Computed values

Within r2SCAN, Sr3Ga3Al8 (No. 71) is found to have an enthalpy of formation of -0.23 eV/atom.
KNp3O9 (No. 1) was studied in r2SCAN+U, where its enthalpy of formation equals -2.88 eV/atom.
CaAg2Ge2 (No. 129) was studied in r2SCAN, where its enthalpy of formation equals -0.22 eV/atom.
Within r2SCAN, Cs3Rb2NpO6 (C2/m) is found to have an enthalpy of formation of -2.16 eV/atom.
Within r2SCAN, AgAuAl (Cmcm) is found to have an enthalpy of formation of -0.22 eV/atom.
Within r2SCAN, TbCd3 (No. 194) is found to have an enthalpy of formation of -0.34 eV/atom.
Within r2SCAN+rVV10, La4BiSbSe2 (No. 10) is found to have an enthalpy of formation of -1.83 eV/atom.
Within r2SCAN+rVV10, Ca4La2Sb3O2 (No. 139) is found to have an enthalpy of formation of -2.04 eV/atom.
Ba4CuInS6 (No. 14) was studied in r2SCAN+rVV10, where its enthalpy of formation equals -1.87 eV/atom.
Within r2SCAN+rVV10, CsK3Se2 (No. 26) is found to have an enthalpy of formation of -1.30 eV/atom.
Within r2SCAN+rVV10, Rb3La2PuSe6 (C2/m) is found to have an enthalpy of formation of -2.00 eV/atom.
Li3HfV2S6 (No. 12) was studied in r2SCAN, where its enthalpy of formation equals -1.55 eV/atom.